Computed values

Crystal, Symmetry, System, Theory, Remark, Result
Pb2Ti3O8, C2/m, -, r2SCAN, -, mean atomic volume 13.9 Å^3/atom
Fe2Pd3Au, P4/mmm, -, HSE06, -, E_f -0.32 eV per atom
KMg4SbBi2, P4/mmm, uniaxial strain ε = +0.8% along [001], r2SCAN, -, frequency of the lowest Γ-point optical mode (negative values denote imaginary frequencies) 42.55 cm-1
LuZn2SbSO5, P1, -, MACE-MPA-0+D3(BJ) (machine-learned potential), -, frequency of the lowest Γ-point optical mode (negative values denote imaginary frequencies) 83.06 cm-1
Al2BPAs2, P3m1, -, PBEsol on HSE06 bands + SOC, -, basal-plane hole mobility at room temperature 482.6 cm²/Vs; c-axis μ_p at room temperature 149.5 cm²/Vs; hole mobility at room temperature averaged over directions in the strained plane 482.6 cm²/Vs; hole mobility μ_h normal to the plane of strain at room temperature 149.5 cm²/Vs
Ca3NBi, P6_3/mmc, cell parameters taken from Ca3NSb, WC, -, calculated minimum direct energy gap 0.380 eV
InAl3N2As2, Cm, -, rVV10, -, N(E) within ~0.2 eV of E_F 0.116 states/eV per atom
MgCd3SSe3, R3m, under biaxial strain of +1% in the (0001) plane, DD-RSH-CAM, -, calculated minimum direct energy gap 2.336 eV
aluminum, -, -, SCAN, -, N(E) within ~0.2 eV of E_F 0.370 states/eV per atom; average band velocity magnitude at E_F 15.26 10⁵ m/s
PbZn3Te4, R3m, -, r2SCAN, without LO-TO splitting, highest Γ-point phonon frequency 179 cm-1
CrMo2Co6Zn3, Cmmm, cell parameters taken from CrMo2Ir6Zn3, HSE06, -, N(E) within ~0.4 eV of E_F 0.583 states/eV per atom
Ra2SrHf2O7, I4/mmm, -, HISS+SOC, -, mean atomic volume 15.9 Å^3/atom
HgZnS2, Pna2_1, -, r2SCAN, -, unit-cell edge length a 6.877 Å; cell parameter along the b axis 8.001 Å; c 6.548 Å; density 6.086 g/cm3; ⟨d_NN⟩ 2.389 Å; average distance between S and its 4 nearest neighbours 2.451 Å
SrAg2Te2, P-3m1, -, LDA, -, calculated minimum direct energy gap 0.629 eV
LaScNi2Sn2, P-3m1, -, rev-vdW-DF2, -, mean atomic volume 20.7 Å^3/atom
Ge5SSe2Te2, I4mm, -, CAM-B3LYP+SOC, -, mean atomic volume 26.1 Å^3/atom
NbRhCu4, F-43m, -, HSE12, -, N(E) within ~0.2 eV of E_F 0.097 states/eV per atom
LuWO4, P2/c, under biaxial strain of +1.6% in the (010) plane, BEEF-vdW, -, mean atomic volume 12.6 Å^3/atom
Hf2Sn, P6_3/mmc, -, PBEsol, -, elastic modulus C44 46.19 GPa; Drude plasma energy ħω_p averaged over directions 2.750 eV; intraband plasma energy for polarisation parallel to the basal plane 2.122 eV; Drude ħω_p (c-axis component) 3.700 eV; (ρλ)_avg over directions 28.81 10⁻¹⁶ Ω m²; in-plane ρ_0 × λ (⊥ c) 44.95 10⁻¹⁶ Ω m²
Sn2HfSiO8, Cmmm, -, PBEsol, -, static k value 24.5
Ge3Si2C, I-4m2, -, PET-OMAD-S (machine-learned potential), -, B_0 97 GPa
Hf2TiSe4Te2, P3m1, shear strain of +4.5% between the [11-20] and [0001] directions, r2SCAN+D3(BJ), without LO-TO splitting, highest Γ-point phonon frequency 286 cm-1
PdCu2, P-3m1, -, r2SCAN, -, N(E) within ~0.2 eV of E_F 0.390 states/eV per atom; average band velocity magnitude at E_F 7.486 10⁵ m/s
CaLaAuIn, F-43m, -, r2SCAN, -, frequency of the lowest Γ-point optical mode (negative values denote imaginary frequencies) 40.95 cm-1; electron-phonon interaction constant lambda 0.963; electron MFP at room temperature 3.119 nm